Relaxed structures from a DFT study of an adatom of Hf on free-standing monolayer 1T-HfS2

They can include metastable forms and reference structures, such as a clean host or a free molecule. Learned potentials proposed many of the starting structures, and made any amorphous part.

A slab (Hf37S72, charge +2, net moment 2 μB), relaxed in r2SCAN+rVV10:
109
Lattice="21.7999 0 0 -10.8999 18.8793 0 0 0 19" pbc="T T F"
S 0.028 4.179 7.524
S 3.684 4.205 7.543
S 1.828 7.333 7.546
S 0.001 10.486 7.537
S 3.648 10.482 7.541
S 1.821 13.638 7.536
S 5.466 13.632 7.546
S 9.103 13.589 7.544
S 7.299 16.766 7.524
S 1.816 1.046 7.569
S 20.009 1.038 7.565
S 5.45 1.056 7.591
S 9.082 1.062 7.591
S 12.714 1.072 7.589
S 16.34 1.089 7.558
S 7.28 4.198 7.6
S 10.905 4.204 7.619
S 14.497 4.22 7.58
S 18.132 4.188 7.562
S -1.819 7.329 7.555
S 5.472 7.335 7.574
S 9.098 7.336 7.614
S 12.714 7.338 7.621
S 16.332 7.336 7.593
S -3.643 10.488 7.56
S 7.286 10.477 7.575
S 10.908 10.479 7.603
S 14.523 10.486 7.595
S -5.459 13.642 7.576
S -1.824 13.64 7.551
S 12.712 13.634 7.594
S -7.278 16.79 7.588
S -3.643 16.789 7.575
S -0.003 16.793 7.557
S 3.645 16.792 7.552
S 10.904 16.787 7.572
Hf -1.81 3.227 8.839
Hf 7.199 18.836 8.83
Hf 1.935 3.195 8.921
Hf 9.104 15.606 8.921
Hf 3.658 -0.001 9.019
Hf 5.494 3.146 9.041
Hf 9.082 3.15 9.044
Hf 16.222 3.223 8.964
Hf -3.635 6.338 9.006
Hf 0.024 6.332 8.99
Hf 3.656 6.326 9.012
Hf 7.275 6.299 9.045
Hf 5.457 9.437 8.998
Hf 9.084 9.431 9.046
Hf 12.715 9.441 9.049
Hf -5.447 9.458 9.01
Hf -1.813 9.457 8.972
Hf 1.823 9.453 8.968
Hf 10.925 12.549 9.045
Hf -7.253 12.587 9.019
Hf -3.629 12.593 8.997
Hf -0.003 12.59 8.972
Hf 3.626 12.576 8.966
Hf 7.25 12.552 9.014
Hf -9.067 15.715 9.021
Hf -5.445 15.732 9.015
Hf -1.819 15.729 8.994
Hf 1.805 15.724 8.97
Hf 5.429 15.695 8.989
Hf -10.858 18.859 8.971
Hf -3.626 18.871 9.017
Hf -0.014 18.872 9.006
Hf 3.593 18.862 9.004
Hf 12.668 3.145 9.069
Hf 10.892 6.299 9.073
Hf 14.511 6.339 9.071
S 3.617 2.117 10.445
S 14.558 2.093 10.449
S -1.806 5.204 10.399
S 1.825 5.241 10.41
S -3.614 8.392 10.44
S 0.005 8.39 10.418
S 3.625 8.404 10.432
S -1.805 11.534 10.419
S 1.819 11.539 10.408
S 5.435 11.541 10.432
S -3.626 14.683 10.44
S 0.01 14.68 10.417
S 3.638 14.683 10.416
S 7.275 14.684 10.409
S 10.875 14.694 10.448
S -1.812 17.82 10.447
S 1.826 17.817 10.437
S 5.491 17.846 10.394
S 7.268 2.088 10.476
S 10.897 2.078 10.484
S 18.17 2.094 10.508
S 0.063 2.194 10.502
S 5.441 5.249 10.46
S 9.077 5.24 10.491
S 12.723 5.242 10.497
S 16.368 5.227 10.452
S 7.254 8.399 10.468
S 10.902 8.4 10.493
S 14.551 8.405 10.488
S -5.437 11.542 10.45
S 9.076 11.545 10.462
S 12.728 11.545 10.48
S -7.269 14.691 10.46
S 9.03 17.738 10.502
S -9.111 17.85 10.463
S -5.455 17.833 10.459
Hf 20.049 1.017 11.476

A slab (Hf37S72, charge +2, net moment 2 μB), relaxed in r2SCAN+rVV10:
109
Lattice="21.7999 0 0 -10.8999 18.8793 0 0 0 19" pbc="T T F"
S 9.082 1.067 7.543
S 16.35 1.104 7.54
S 3.666 4.219 7.547
S -0.003 10.472 7.549
S -1.825 13.627 7.533
S 1.823 13.628 7.521
S -3.645 16.786 7.537
S -0.001 16.79 7.518
S 3.651 16.793 7.534
S 7.311 16.756 7.539
S 1.812 1.064 7.552
S 5.442 1.061 7.557
S 12.722 1.076 7.553
S 20.006 1.07 7.586
S 0.002 4.188 7.566
S 7.275 4.212 7.574
S 10.908 4.219 7.592
S 14.508 4.24 7.576
S 18.165 4.197 7.6
S -1.819 7.322 7.59
S 1.82 7.33 7.57
S 5.465 7.344 7.58
S 12.721 7.35 7.63
S 16.342 7.335 7.622
S 9.097 7.351 7.614
S -3.64 10.475 7.576
S 3.646 10.476 7.553
S 7.287 10.483 7.596
S 10.908 10.487 7.628
S 14.526 10.481 7.614
S -5.462 13.631 7.568
S 5.474 13.624 7.554
S 9.104 13.59 7.57
S 12.706 13.629 7.611
S -7.284 16.79 7.575
S 10.894 16.777 7.586
Hf 7.179 18.829 8.806
Hf 1.91 3.204 8.936
Hf 1.8 15.723 8.938
Hf -10.842 18.859 8.929
Hf 3.668 0.008 9.006
Hf 7.276 -0.002 8.975
Hf 5.486 3.15 9.014
Hf 12.671 3.149 9.039
Hf -1.807 3.197 8.962
Hf 9.08 3.153 9.004
Hf 16.238 3.236 8.956
Hf -3.631 6.322 9.04
Hf 0.021 6.314 9.019
Hf 3.653 6.323 9.022
Hf 7.274 6.298 9.036
Hf -1.81 9.447 9.003
Hf 1.817 9.447 8.988
Hf 5.453 9.433 9.013
Hf -5.439 9.455 9.034
Hf 7.244 12.545 9.041
Hf -7.247 12.586 9.025
Hf -3.625 12.59 8.992
Hf -0.004 12.585 8.964
Hf 3.62 12.572 8.965
Hf 9.101 15.586 8.95
Hf -9.051 15.718 9.025
Hf -5.437 15.733 8.988
Hf -1.818 15.729 8.956
Hf 5.413 15.693 8.984
Hf -0.018 18.877 8.961
Hf 3.58 18.871 8.988
Hf 10.891 6.298 9.065
Hf 14.512 6.34 9.083
Hf 9.083 9.429 9.065
Hf 12.719 9.44 9.069
Hf 10.931 12.544 9.077
S 3.641 2.111 10.429
S 7.275 2.084 10.438
S 10.891 2.074 10.442
S 14.539 2.091 10.425
S 1.834 5.238 10.439
S 0.009 8.395 10.443
S 3.627 8.404 10.448
S -1.803 11.548 10.424
S 1.815 11.549 10.412
S 5.426 11.544 10.448
S -3.62 14.695 10.417
S 0.007 14.691 10.391
S 3.624 14.69 10.406
S 7.267 14.696 10.424
S -5.442 17.836 10.43
S -1.811 17.825 10.404
S 1.815 17.82 10.405
S 5.482 17.848 10.376
S -9.104 17.857 10.446
S 18.102 2.068 10.521
S 0.123 2.155 10.522
S -1.804 5.215 10.466
S 5.449 5.241 10.454
S 9.077 5.23 10.473
S 12.715 5.232 10.489
S 16.358 5.216 10.476
S -3.616 8.396 10.469
S 7.253 8.392 10.476
S 10.901 8.392 10.503
S 14.55 8.404 10.507
S 9.075 11.545 10.487
S 12.737 11.549 10.502
S -5.431 11.552 10.46
S -7.254 14.7 10.457
S 10.882 14.708 10.464
S 9.04 17.802 10.516
Hf 20.03 1.082 11.482

A slab (Hf37S72, charge +2), relaxed in r2SCAN+rVV10:
109
Lattice="21.7999 0 0 -10.8999 18.8793 0 0 0 19" pbc="T T F"
S 1.859 1.073 7.477
S 5.502 1.095 7.549
S 16.298 1.096 7.549
S 19.941 1.074 7.476
S 3.699 4.217 7.547
S 18.101 4.217 7.549
S 9.098 13.569 7.546
S 12.704 13.568 7.548
S 10.9 16.734 7.476
S 9.091 1.072 7.606
S 12.709 1.073 7.606
S 0 4.174 7.557
S 7.288 4.207 7.625
S 10.901 4.208 7.644
S 14.513 4.208 7.627
S -1.828 7.337 7.563
S 1.827 7.336 7.561
S 5.474 7.337 7.6
S 9.096 7.336 7.641
S 12.706 7.336 7.643
S 16.326 7.338 7.604
S -3.646 10.483 7.569
S -0.001 10.487 7.551
S 3.645 10.483 7.564
S 7.284 10.472 7.6
S 10.901 10.465 7.624
S 14.518 10.472 7.604
S -5.461 13.63 7.566
S -1.821 13.638 7.554
S 1.818 13.639 7.551
S 5.461 13.63 7.561
S -7.285 16.793 7.56
S -3.633 16.795 7.567
S -0.001 16.797 7.571
S 3.633 16.796 7.564
S 7.286 16.794 7.557
Hf 0 0.002 8.733
Hf 3.736 0.06 8.884
Hf 18.066 0.06 8.883
Hf 1.919 3.206 8.883
Hf 19.882 3.205 8.884
Hf 9.084 15.615 8.882
Hf 12.715 15.614 8.883
Hf -3.642 6.334 9.025
Hf 0 6.307 8.986
Hf 3.643 6.335 9.022
Hf -5.446 9.442 9.023
Hf -1.811 9.45 8.989
Hf 1.812 9.45 8.986
Hf 5.447 9.442 9.017
Hf -7.234 12.558 9.026
Hf -3.622 12.587 8.992
Hf 0.001 12.587 8.988
Hf 3.623 12.587 8.986
Hf 7.236 12.559 9.022
Hf -5.44 15.727 8.992
Hf -1.811 15.725 8.992
Hf 1.811 15.725 8.99
Hf 5.438 15.727 8.986
Hf -3.592 18.867 9.028
Hf 0.001 18.877 9.024
Hf 3.594 18.868 9.027
Hf 5.51 3.182 9.065
Hf 9.102 3.152 9.077
Hf 12.7 3.153 9.079
Hf 16.291 3.181 9.066
Hf 7.28 6.306 9.074
Hf 10.9 6.294 9.103
Hf 14.521 6.306 9.077
Hf 9.079 9.422 9.074
Hf 12.722 9.422 9.076
Hf 10.901 12.516 9.064
S 0 2.139 10.449
S 3.605 2.083 10.406
S 18.195 2.082 10.407
S -1.817 5.215 10.408
S 1.819 5.215 10.406
S 0.001 8.382 10.426
S -1.813 11.539 10.429
S 1.815 11.539 10.425
S -7.296 14.698 10.41
S -3.642 14.689 10.431
S 0.001 14.681 10.429
S 3.643 14.688 10.426
S 7.294 14.698 10.406
S 10.899 14.717 10.405
S -5.477 17.849 10.411
S 5.477 17.847 10.408
S 7.261 2.083 10.488
S 10.9 2.078 10.501
S 14.54 2.082 10.488
S 5.433 5.25 10.485
S 9.075 5.242 10.521
S 12.724 5.241 10.523
S 16.368 5.249 10.488
S -3.618 8.399 10.457
S 3.619 8.4 10.452
S 7.248 8.403 10.496
S 10.899 8.4 10.521
S 14.551 8.402 10.5
S -5.436 11.547 10.458
S 5.436 11.546 10.452
S 9.071 11.551 10.484
S 12.727 11.551 10.487
S -9.048 17.81 10.452
S -1.817 17.815 10.459
S 1.818 17.814 10.458
S 9.049 17.811 10.451
Hf 0.001 0.001 11.524

A slab (Hf37S72, charge +2, net moment 2 μB), relaxed in r2SCAN+rVV10:
109
Lattice="21.7999 0 0 -10.8999 18.8793 0 0 0 19" pbc="T T F"
S 1.867 1.082 7.472
S 5.509 1.099 7.536
S 16.294 1.095 7.531
S 19.92 1.087 7.467
S 3.69 4.224 7.537
S 18.111 4.222 7.532
S -1.819 13.638 7.55
S 9.09 13.566 7.539
S 12.707 13.562 7.54
S 10.898 16.742 7.478
S -7.295 16.8 7.55
S -3.631 16.798 7.55
S 3.63 16.798 7.549
S 9.091 1.073 7.59
S 12.707 1.073 7.588
S -0.001 4.175 7.563
S 7.283 4.214 7.614
S 10.898 4.21 7.623
S 14.513 4.213 7.608
S -1.83 7.338 7.56
S 1.83 7.338 7.566
S 5.469 7.34 7.601
S 9.092 7.339 7.632
S 12.706 7.34 7.628
S 16.329 7.34 7.595
S -3.645 10.482 7.567
S -0.001 10.486 7.553
S 3.644 10.482 7.571
S 7.279 10.473 7.6
S 10.897 10.47 7.617
S 14.519 10.472 7.595
S -5.461 13.628 7.555
S 1.817 13.638 7.55
S 5.46 13.627 7.559
S 0 16.797 7.562
S 7.29 16.798 7.553
Hf -0.008 0.021 8.635
Hf 3.76 0.058 8.879
Hf 18.045 0.057 8.887
Hf 1.923 3.231 8.895
Hf 19.88 3.224 8.901
Hf 9.062 15.592 8.879
Hf 12.735 15.592 8.877
Hf 10.903 0.001 9.015
Hf 16.292 3.181 9.047
Hf -3.649 6.329 9.021
Hf -0.004 6.314 8.979
Hf 3.647 6.336 9.026
Hf -5.443 9.435 9.02
Hf -1.814 9.449 8.99
Hf 5.443 9.439 9.025
Hf 1.808 9.452 8.991
Hf -7.226 12.547 9.019
Hf 7.226 12.548 9.022
Hf -3.619 12.587 8.986
Hf -0.002 12.589 8.988
Hf 3.616 12.589 8.986
Hf -5.428 15.727 8.97
Hf -1.809 15.73 8.985
Hf 1.809 15.732 8.986
Hf 5.426 15.731 8.97
Hf -3.584 18.873 9.017
Hf 3.591 18.877 9.015
Hf 5.514 3.183 9.057
Hf 9.104 3.151 9.059
Hf 12.703 3.151 9.055
Hf 7.282 6.303 9.068
Hf 10.902 6.29 9.086
Hf 14.523 6.301 9.06
Hf 9.079 9.416 9.069
Hf 12.724 9.415 9.065
Hf 10.901 12.506 9.065
S -0.012 2.088 10.448
S 3.607 2.083 10.389
S 18.187 2.085 10.391
S -1.814 5.221 10.413
S 1.813 5.214 10.414
S -0.001 8.382 10.429
S -1.815 11.542 10.428
S 1.813 11.542 10.429
S -7.294 14.706 10.404
S -3.645 14.693 10.42
S 0 14.684 10.426
S 3.643 14.693 10.421
S 7.295 14.707 10.406
S 10.899 14.722 10.386
S -9.049 17.832 10.433
S -5.474 17.842 10.402
S 5.47 17.84 10.402
S 9.053 17.848 10.438
S 7.264 2.084 10.481
S 10.901 2.081 10.486
S 14.537 2.086 10.477
S 5.436 5.248 10.484
S 9.079 5.24 10.508
S 12.724 5.24 10.504
S 16.362 5.247 10.48
S -3.621 8.398 10.457
S 3.618 8.398 10.46
S 7.25 8.402 10.494
S 10.901 8.398 10.511
S 14.549 8.4 10.49
S -5.434 11.549 10.453
S 5.434 11.55 10.456
S 9.071 11.551 10.482
S 12.729 11.55 10.481
S -1.816 17.815 10.451
S 1.817 17.817 10.45
Hf 10.909 18.849 11.533

A slab (Hf37S72, net moment 2 μB), relaxed in r2SCAN+rVV10:
109
Lattice="21.7999 0 0 -10.8999 18.8793 0 0 0 19" pbc="T T F"
S 19.982 1.05 7.53
S 5.438 1.046 7.64
S 9.085 1.044 7.635
S 12.73 1.047 7.646
S 1.797 1.053 7.645
S -0.008 4.177 7.648
S 3.639 4.199 7.62
S 7.266 4.195 7.63
S 10.904 4.194 7.634
S 14.528 4.199 7.627
S 18.172 4.179 7.649
S 1.806 7.333 7.64
S 5.448 7.342 7.628
S 9.085 7.342 7.631
S 12.72 7.34 7.634
S 16.359 7.333 7.645
S -3.63 10.485 7.644
S -0.005 10.486 7.643
S 3.628 10.493 7.633
S 7.267 10.492 7.63
S 10.901 10.491 7.632
S 14.538 10.491 7.636
S -5.451 13.641 7.643
S -1.817 13.636 7.644
S 1.818 13.643 7.643
S 5.454 13.65 7.643
S 9.084 13.628 7.623
S 12.713 13.648 7.642
S -3.638 16.78 7.643
S 0.006 16.781 7.645
S 7.28 16.8 7.65
S 10.887 16.797 7.647
S 16.369 1.053 7.65
S -1.818 7.325 7.653
S -7.282 16.79 7.651
S 3.649 16.792 7.655
Hf 1.848 3.166 9.031
Hf 16.324 3.162 9.037
Hf 9.083 15.695 9.032
Hf 3.612 0.007 9.085
Hf 7.261 0.001 9.072
Hf 10.906 0.002 9.075
Hf 14.555 0.008 9.092
Hf 18.228 0.038 9.059
Hf 21.742 0.034 9.052
Hf 5.456 3.142 9.074
Hf 9.085 3.147 9.062
Hf 12.715 3.143 9.08
Hf 19.981 3.078 9.057
Hf -0.007 6.272 9.087
Hf 3.631 6.301 9.073
Hf 7.266 6.294 9.066
Hf 10.9 6.294 9.069
Hf 14.536 6.298 9.08
Hf 18.172 6.272 9.091
Hf -5.448 9.435 9.075
Hf -1.817 9.43 9.085
Hf 1.814 9.435 9.07
Hf 5.449 9.44 9.059
Hf 9.083 9.441 9.067
Hf 12.718 9.439 9.063
Hf -7.269 12.591 9.074
Hf -3.635 12.586 9.079
Hf 0.002 12.586 9.078
Hf 3.636 12.593 9.072
Hf 7.259 12.585 9.076
Hf 10.908 12.583 9.077
Hf -5.459 15.739 9.084
Hf -1.816 15.735 9.079
Hf 1.826 15.739 9.086
Hf 12.701 15.748 9.088
Hf 5.467 15.752 9.09
S 3.641 2.107 10.511
S 7.27 2.099 10.508
S 10.895 2.099 10.511
S 14.526 2.107 10.519
S -1.816 5.197 10.528
S 1.829 5.247 10.512
S 5.451 5.246 10.504
S 9.082 5.244 10.503
S 12.715 5.246 10.511
S 16.34 5.248 10.519
S -3.634 8.383 10.519
S 0.002 8.382 10.516
S 3.636 8.395 10.506
S 7.265 8.392 10.501
S 10.9 8.392 10.504
S 14.531 8.395 10.512
S -5.452 11.537 10.511
S -1.816 11.536 10.515
S 1.82 11.536 10.509
S 5.447 11.534 10.508
S 9.083 11.536 10.507
S 12.719 11.534 10.51
S -7.275 14.689 10.516
S -3.636 14.686 10.514
S 0.002 14.686 10.515
S 3.642 14.688 10.517
S 7.271 14.673 10.515
S 10.896 14.674 10.514
S -5.458 17.837 10.515
S -1.818 17.834 10.51
S 1.823 17.836 10.519
S -9.124 17.856 10.524
S 5.492 17.856 10.53
S 0.122 2.167 10.631
S 18.047 2.169 10.639
S 9.086 17.691 10.635
Hf 19.985 1.05 11.47

A slab (Hf37S72), relaxed in r2SCAN+rVV10:
109
Lattice="21.7999 0 0 -10.8999 18.8793 0 0 0 19" pbc="T T F"
S 7.239 16.8 7.535
S 16.376 1.044 7.59
S 1.811 1.081 7.639
S 5.433 1.066 7.622
S 9.07 1.056 7.58
S 12.705 1.057 7.553
S 7.243 4.21 7.629
S 10.889 4.205 7.581
S 14.555 4.191 7.596
S 9.061 7.35 7.624
S 12.722 7.34 7.594
S 16.37 7.33 7.631
S -3.616 10.478 7.636
S 7.237 10.479 7.64
S 10.886 10.49 7.609
S 14.541 10.48 7.601
S -5.439 13.633 7.6
S -1.797 13.623 7.628
S 9.043 13.615 7.61
S 12.706 13.642 7.607
S -7.276 16.793 7.607
S -3.629 16.779 7.592
S 0.015 16.767 7.593
S 3.651 16.763 7.586
S 10.897 16.827 7.609
S 19.978 1.054 7.663
S -0.002 4.194 7.696
S 3.615 4.208 7.677
S 18.178 4.184 7.657
S -1.809 7.333 7.677
S 1.813 7.344 7.7
S 5.431 7.353 7.677
S 0.011 10.486 7.676
S 3.634 10.491 7.694
S 1.833 13.631 7.654
S 5.444 13.637 7.662
Hf 9.11 15.717 8.873
Hf 7.278 0.003 9.024
Hf 0.031 0.065 9.044
Hf 9.092 3.142 9.024
Hf 12.728 3.134 9.006
Hf 10.904 6.282 9.026
Hf 14.537 6.272 9.046
Hf 12.72 9.422 9.03
Hf 7.227 12.528 9.046
Hf -7.256 12.58 9.019
Hf -5.434 15.739 9.028
Hf -1.797 15.742 9.042
Hf 0.017 18.877 9.004
Hf 3.638 18.877 8.963
Hf 5.458 3.143 9.083
Hf 16.341 3.095 9.057
Hf 19.955 3.123 9.103
Hf 1.82 3.168 9.127
Hf -0.014 6.291 9.126
Hf 3.631 6.295 9.126
Hf 7.274 6.289 9.084
Hf 18.157 6.275 9.103
Hf -5.446 9.43 9.057
Hf -1.816 9.439 9.101
Hf 5.434 9.427 9.128
Hf 9.091 9.432 9.076
Hf 1.812 9.454 9.125
Hf -3.623 12.588 9.055
Hf 0.01 12.604 9.1
Hf 3.639 12.623 9.1
Hf 10.916 12.566 9.063
Hf -9.058 15.73 9.063
Hf 1.855 15.766 9.054
Hf 5.512 15.782 9.081
Hf 7.256 18.8 9.087
Hf -7.256 18.877 9.073
S 10.905 2.095 10.449
S 10.863 14.706 10.443
S 18.146 2.045 10.538
S 3.643 2.085 10.528
S 7.284 2.088 10.483
S 14.501 2.103 10.468
S 5.463 5.237 10.534
S 9.101 5.234 10.484
S 12.71 5.237 10.462
S 16.329 5.224 10.501
S -3.649 8.393 10.522
S 7.283 8.39 10.529
S 10.916 8.383 10.482
S 14.525 8.388 10.478
S -5.459 11.544 10.479
S 9.099 11.532 10.49
S 12.724 11.538 10.474
S -1.826 11.551 10.52
S 1.822 11.56 10.548
S -7.263 14.678 10.473
S -3.635 14.694 10.476
S 0.007 14.713 10.498
S 3.668 14.729 10.534
S -9.069 17.821 10.488
S -5.434 17.822 10.479
S -1.814 17.839 10.46
S 1.795 17.856 10.465
S -0.008 2.067 10.553
S -1.832 5.228 10.55
S 1.814 5.241 10.571
S -0.009 8.397 10.558
S 3.635 8.396 10.571
S 5.471 11.562 10.553
S 7.352 14.622 10.601
S 9.186 17.788 10.601
S 5.264 17.935 10.581
Hf 7.188 16.832 11.465

A slab (Hf37S72, charge +1, net moment 3 μB), relaxed in r2SCAN+rVV10:
109
Lattice="21.7999 0 0 -10.8999 18.8793 0 0 0 19" pbc="T T F"
S 19.984 1.049 7.601
S 1.814 1.051 7.569
S 5.445 1.052 7.575
S 9.084 1.051 7.568
S 12.722 1.052 7.574
S 16.354 1.051 7.568
S 0.001 4.192 7.569
S 3.649 4.205 7.557
S 7.266 4.198 7.573
S 10.901 4.198 7.573
S 14.518 4.205 7.555
S 18.168 4.192 7.568
S -1.816 7.33 7.58
S 1.817 7.336 7.575
S 5.452 7.341 7.573
S 9.084 7.342 7.576
S 12.716 7.341 7.573
S 16.351 7.337 7.574
S -3.633 10.485 7.568
S 0 10.485 7.568
S 3.635 10.488 7.568
S 7.269 10.488 7.573
S 10.899 10.488 7.573
S 14.533 10.488 7.569
S -5.452 13.637 7.568
S -1.816 13.635 7.565
S 1.82 13.637 7.568
S 5.456 13.638 7.574
S 9.084 13.616 7.556
S 12.712 13.638 7.575
S -7.277 16.788 7.581
S -3.636 16.784 7.568
S 0.004 16.783 7.567
S 3.645 16.788 7.58
S 7.271 16.784 7.569
S 10.897 16.784 7.569
Hf 3.653 0.002 9.016
Hf 7.273 -0.002 9.003
Hf 10.894 -0.001 9.002
Hf 14.515 0.002 9.015
Hf 5.472 3.146 9.021
Hf 12.696 3.146 9.02
Hf -1.816 3.19 8.965
Hf 1.88 3.183 8.955
Hf 9.084 3.151 9.006
Hf 16.287 3.183 8.953
Hf -3.644 6.309 9.015
Hf 0.011 6.309 9.016
Hf 3.644 6.312 9.021
Hf 7.271 6.296 9.015
Hf 10.896 6.296 9.015
Hf 14.524 6.312 9.02
Hf -5.451 9.446 9.003
Hf -1.816 9.444 9.002
Hf 1.819 9.446 9.003
Hf 5.453 9.438 9.006
Hf 9.084 9.435 9.015
Hf 12.714 9.438 9.006
Hf -7.261 12.582 9.003
Hf -3.631 12.588 9.001
Hf -0.001 12.588 9.001
Hf 3.629 12.582 9.002
Hf 7.255 12.568 9.02
Hf 10.912 12.568 9.021
Hf -9.074 15.716 9.016
Hf -5.446 15.731 9.003
Hf -1.816 15.731 9.001
Hf 1.814 15.731 9.002
Hf 5.443 15.716 9.016
Hf 9.084 15.659 8.954
Hf -10.862 18.858 8.965
Hf 7.23 18.859 8.964
S 3.634 2.108 10.443
S 7.272 2.093 10.449
S 10.896 2.093 10.448
S 14.534 2.108 10.442
S 1.825 5.24 10.443
S 9.084 5.242 10.449
S 12.717 5.245 10.449
S 16.342 5.24 10.442
S -3.632 8.39 10.447
S 0 8.39 10.447
S 3.632 8.398 10.449
S 7.265 8.392 10.449
S 10.903 8.392 10.45
S 14.536 8.397 10.449
S -5.448 11.539 10.441
S -1.816 11.537 10.439
S 1.816 11.539 10.441
S 5.444 11.536 10.449
S 9.084 11.538 10.45
S 12.724 11.536 10.449
S -7.267 14.685 10.447
S -3.633 14.685 10.439
S 0.001 14.685 10.439
S 3.635 14.685 10.446
S 7.276 14.68 10.442
S 10.892 14.68 10.443
S -5.45 17.831 10.447
S -1.816 17.829 10.441
S 1.818 17.831 10.446
S 0.091 2.15 10.529
S 18.076 2.151 10.527
S -1.816 5.224 10.456
S 5.45 5.245 10.45
S 9.084 17.726 10.528
S -9.1 17.841 10.457
S 5.468 17.841 10.456
Hf 19.983 1.049 11.445

A slab (Hf37S72, charge +1, net moment 1 μB), relaxed in r2SCAN+rVV10:
109
Lattice="21.7999 0 0 -10.8999 18.8793 0 0 0 19" pbc="T T F"
S 19.966 1.059 7.539
S 12.725 1.047 7.596
S 1.814 1.094 7.588
S 5.445 1.065 7.596
S 9.087 1.055 7.59
S 16.355 1.053 7.599
S -0.006 4.188 7.638
S 3.645 4.23 7.613
S 7.257 4.212 7.618
S 10.889 4.205 7.594
S 14.515 4.207 7.569
S 18.166 4.19 7.599
S -1.811 7.327 7.632
S 12.704 7.348 7.594
S 16.357 7.337 7.596
S 9.066 7.353 7.629
S -3.623 10.478 7.608
S 0.004 10.482 7.638
S 10.882 10.49 7.619
S 14.531 10.484 7.59
S -5.448 13.629 7.584
S -1.805 13.629 7.608
S 1.826 13.636 7.638
S 9.06 13.609 7.614
S 12.701 13.632 7.596
S -7.277 16.788 7.588
S -3.626 16.784 7.584
S 0.015 16.779 7.608
S 3.65 16.785 7.632
S 7.271 16.792 7.638
S 10.86 16.762 7.588
S 1.815 7.337 7.661
S 5.439 7.352 7.654
S 3.633 10.489 7.663
S 7.254 10.494 7.654
S 5.454 13.64 7.661
Hf -10.846 18.849 8.856
Hf 7.287 0.002 9.018
Hf 10.909 0.006 9.033
Hf 14.54 0.019 9.049
Hf 18.188 0.038 9.021
Hf 12.71 3.15 9.027
Hf 19.962 3.111 9.021
Hf 1.889 3.227 9.004
Hf 9.093 3.152 9.031
Hf 16.307 3.172 8.985
Hf 10.901 6.294 9.042
Hf 14.528 6.299 9.028
Hf 18.154 6.279 9.049
Hf 12.718 9.43 9.032
Hf 16.35 9.43 9.034
Hf -7.257 12.569 9.018
Hf -3.629 12.582 9.032
Hf 9.05 15.631 9.004
Hf -9.057 15.701 9.039
Hf -5.436 15.726 9.003
Hf -1.81 15.733 9.032
Hf -7.226 18.874 9.039
Hf 5.48 3.147 9.067
Hf -0.021 6.291 9.076
Hf 3.645 6.33 9.104
Hf 7.275 6.295 9.08
Hf -1.825 9.436 9.067
Hf 1.803 9.446 9.084
Hf 5.447 9.442 9.098
Hf 9.087 9.433 9.08
Hf -0.002 12.588 9.065
Hf 3.622 12.596 9.084
Hf 7.241 12.559 9.104
Hf 10.916 12.561 9.068
Hf 1.816 15.743 9.067
Hf 5.442 15.753 9.076
S -9.123 17.854 10.422
S 3.636 2.093 10.466
S 7.276 2.086 10.478
S 10.897 2.1 10.469
S 14.512 2.115 10.469
S -1.834 5.193 10.504
S 1.81 5.218 10.516
S 5.453 5.235 10.513
S 9.092 5.236 10.489
S 12.717 5.245 10.468
S 16.326 5.255 10.469
S -3.647 8.382 10.485
S -0.014 8.38 10.515
S 3.625 8.395 10.54
S 7.27 8.389 10.521
S 10.912 8.388 10.49
S 14.531 8.394 10.47
S -5.455 11.54 10.465
S -1.829 11.541 10.491
S 1.806 11.544 10.518
S 5.443 11.544 10.54
S 9.093 11.54 10.513
S 12.733 11.536 10.478
S -7.262 14.689 10.459
S -3.642 14.69 10.46
S -0.008 14.694 10.491
S 3.637 14.703 10.515
S 7.286 14.704 10.516
S 10.906 14.685 10.466
S -5.451 17.825 10.459
S -1.821 17.835 10.464
S 1.818 17.848 10.485
S 5.487 17.872 10.504
S 0.087 2.074 10.572
S 17.997 2.197 10.594
S 9.148 17.768 10.572
Hf 19.915 1.089 11.461
